tetragonal TiAl3N4 [I4/mmm, #139], (100) surface, 10.3-Å-thick slab / TM / computed bandgap: 0.00 eV
tetragonal CaCoSi [P4/nmm, #129] / MS-PBEl / computed bandgap: 0.00 eV
monoclinic WMoSiGe3 [Cm, #8] / vdW-DF3-opt2 / computed bandgap: 0.00 eV
tetragonal V3Cr2Ru [P4/mmm, #123] / r2SCAN meta-GGA / computed bandgap: 0.00 eV
trigonal NaAgCdSe2 [P3m1, #156], (11-20) surface, 8.7-Å-thick slab / rMS-RPBEl / computed bandgap: 1.51 eV
monoclinic AgSbTe [C2/m, #12] / DFT-LDA / computed bandgap: 0.00 eV
BaMg2S3 [Immm] / GAM / computed bandgap: 2.34 eV
monoclinic VNi2Ge [P2_1/m, #11], (010) surface, 3.8-Å-thick slab / HSE06 hybrid DFT / computed bandgap: 0.00 eV
trigonal RaPbTeO6 [P312, #149] / HSE06 hybrid DFT / computed bandgap: 3.32 eV
tetragonal LiIn5S4Se4 [P-42m, #111] / r2SCAN meta-GGA / computed bandgap: 1.60 eV
trigonal TiSnPtSe6 [P312, #149] / HISS+SOC / computed bandgap: 0.96 eV
orthorhombic Au4Al [Cmmm, #65], (010) surface, 14.6-Å-thick slab / r2SCAN meta-GGA / computed bandgap: 0.00 eV; vs expt.: bulk Au4Al (P213): band gap 0 eV (a metal, no gap)